First-principles data

When a free-standing 0.64 nm thick (001) film of TiSi2 (space group Fddd) (with a the shortest axis and c the longest, 3 atomic layers, with 5.1 O atoms/nm² adsorbed in an ordered layer on the top face) is calculated with PBEsol on rescaled r²SCAN geometries (remark: this method missed its lab check on elements' work functions), the electron work function W, mean of the top and bottom sides is 4.37 eV. We ran rev-vdW-DF2//r²SCAN+rVV10 on F/Mo(100) with 1.3 F atoms nm⁻² adsorbed on the originally clean surface (0.79 nm² cell) (remark: a rebuilt layer, which a real surface needn't reach; r2SCAN+rVV10 missed its lab check on level shifts; r2SCAN+rVV10's magnetism here may be an artefact) and found that its work function Φ is 4.53 eV and its Δφ vs. the unmodified surface is 0.17 eV. When NH/Ru(10-15) (1.35 nm² cell) is calculated with rev-vdW-DF2, the work function at an adsorbate density of 0.7 nm⁻² is 4.71 eV, the Δq_Bader per adsorbate (mean, negative for electron gain) at 0.7 nm⁻² is -0.65 e, the work function at an adsorbate density of 3.0 nm⁻² is 4.28 eV, the Δq_Bader per adsorbate (mean, negative for electron gain) at 3.0 nm⁻² is -0.68 e, the work function at an adsorbate density of 5.9 nm⁻² is 3.79 eV and the Δq_Bader per adsorbate (mean, negative for electron gain) at 5.9 nm⁻² is -0.69 e. When Mo on W(110) in pseudomorphic registry (3 monolayers) is calculated with r²SCAN+rVV10, the work function Φ is 4.66 eV, the min. distance, first deposited layer to substrate tungsten atoms is 2.73 angstrom, the mean Bader charge per first-layer atom is 0.05 e, the absolute value of the Hirshfeld-projected spin moment per atom, top layer is 0.00 μB and the surface d-band center vs. E_F, top layer is -0.17 eV. When Pt on Pd(111) in pseudomorphic registry (2 monolayers) is calculated with r²SCAN+rVV10 (remark: the program warned about an electronic state; the slab's magnetism may be an artefact), the work function Φ is 5.85 eV, the min. distance, first deposited layer to substrate palladium atoms is 2.76 angstrom, the mean Bader charge per first-layer atom is -0.01 e, the absolute value of the Hirshfeld-projected spin moment per atom, top layer is 0.20 μB and the surface d-band center vs. E_F, top layer is -2.37 eV. We ran rev-vdW-DF2 on the OH adlayer on the Ni/Si-terminated NiSi(010) surface (b < a < c) (1.16 nm² cell) (remark: the surface itself rearranges; may be far too high, as forms that rebuild the surface were set aside) and found that its work function at an adsorbate density of 13.9 nm⁻² is 3.80 eV and its Δq_Bader per adsorbate (mean, negative for electron gain) at 13.9 nm⁻² is -0.78 e. We ran RPBE//r²SCAN+rVV10 on initially bare cubic TaN(100), after adsorbing 10.4 Cl per nm² (0.77 nm² cell) (remark: a rebuilt layer, which a real surface needn't reach; r2SCAN+rVV10's magnetism here may be an artefact; the slab may be too thin; the starting surface has a lower form) and found that its work function Φ is 4.96 eV and its Δφ vs. the unmodified surface is 2.02 eV. We ran rev-vdW-DF2 on an adlayer of NO on Si-terminated NiSi2(111) (1.15 nm² cell) (remark: the surface itself rearranges) and found that its work function at an adsorbate density of 0.9 nm⁻² is 5.10 eV, its Δq_Bader per adsorbate (mean, negative for electron gain) at 0.9 nm⁻² is -2.13 e, its work function at an adsorbate density of 10.4 nm⁻² is 6.03 eV, its Δq_Bader per adsorbate (mean, negative for electron gain) at 10.4 nm⁻² is -2.04 e, its work function at an adsorbate density of 13.0 nm⁻² is 5.67 eV and its Δq_Bader per adsorbate (mean, negative for electron gain) at 13.0 nm⁻² is -1.74 e.